Computed values

| Compound | Symmetry | Case | Functional | Remark | Lowest principal elastic dipole moment at charge -1 and E_F = E_v (positive sign: defect expands the lattice) [eV] | Intermediate principal component of the defect elastic dipole in charge state -1, Fermi energy at the valence-band maximum, positive for a defect that expands the host [eV] | P_1 in the -1 charge state for E_F = E_v (elastic dipole principal values ordered P_1 ≥ P_2 ≥ P_3, positive for dilatation of the crystal) [eV] |
|---|---|---|---|---|---|---|---|
| monoclinic HfO2 | P21/c | Re on Hf's site, in its lowest form at each charge | r²SCAN | the supercell may bias an open shell's anisotropy; not checked against measurements | -4.5 | 2.5 | 6.0 |